According to LAK on r2SCAN geometries, an O atom (bonded to 3 Ga; 3.39 Å from the defect) at an O vacancy holding one H (charge -1; as H on metal; the missing O was bonded to 2 Ga and 1 Zn; nearest metals Ga at 1.6 Å, Ga at 1.6 Å, Zn at 2.3 Å, Ga at 2.9 Å and Ga at 3.1 Å) in amorphous oxide of Ga and Zn in the atomic ratio 5:1 (remark: such values missed their lab check; a learned potential made the glass; metals trap two of the electrons) has a quadrupole coupling C_Q of ¹⁷O of 4.16 MHz.

At the HSE06 on r2SCAN geometries level, an O atom (bonded to 3 In; to 3 In and 1 Zn without the defect; 3.74 Å from the defect) at an O vacancy (charge +2; the missing O was bonded to 1 In and 2 Zn; nearest metals In at 2.2 Å, Zn at 2.3 Å, Zn at 2.5 Å, In at 3.2 Å and In at 3.7 Å) in amorphous oxide of In and Zn in the atomic ratio 5:1 (remark: such values missed their lab check; a learned potential made the glass) shows a quadrupole coupling C_Q of ¹⁷O of 5.77 MHz.